compound  space group  case  method  remark  result
NdIr2  Fd-3m  (111) surface  GGA-PBEsol  -  γ_surf 2.07 J m-2
NaAsO2NH  R-3  -  r2SCAN meta-GGA  -  elongation ratio of the Wulff shape 1.33; degree of flatness of the equilibrium particle shape 1; area-averaged γ of the equilibrium crystal shape (ECS) 0.35 J m-2; ΔE_f (5 nm particle) -0.978 eV/atom; particle sphericity from the Wulff construction 0.912
Sr3Ge2N2  P21/m  -  a learned potential, on slabs that it relaxed and DFT didn't  -  average surface energy of the equilibrium crystal shape from slabs relaxed with a machine-learned potential rather than DFT 0.90 J m-2; area fraction of the dominant facet family in the Wulff shape (MLIP-relaxed slabs, no DFT relaxation) 20 %; equilibrium crystal shape (ECS) flatness (slabs relaxed by ML potential, not DFT) 1.05; elongation of the Wulff construction from slabs optimized with a machine learning interatomic potential but not with DFT 1.23; Wulff shape sphericity (MLIP-relaxed slabs, no DFT relaxation) 0.95
Hg8Cd3WTe8S4  Cm  -  r2SCAN meta-GGA  -  magnetic moment per atom 0.00 Bohr magnetons per atom
Ag2GeTe2S  Cmc21  (100) surface  r2SCAN meta-GGA  on (100), nearest to Ag and Ge  DFT-r2SCAN reaction barrier for H2 dissociation starting from the free molecule and clean surface 1.553 eV
Hf5Si3(10-12) surface  P63/mcm  -  r2SCAN+rVV10  -  γ_surf 2.28 J m-2
In3AsSe6  P-1  -  DD-RSH-CAM with spin-orbit coupling  -  theoretical bandgap difference (lowest direct − fundamental, DD-RSH-CAM) 0.51 eV
Mg3MoO6(10-10) surface  R3  atoms: as cut, against: water  r2SCAN+rVV10  -  IE (semilocal DFT) 5.51 eV; EA (semi-local DFT) 2.69 eV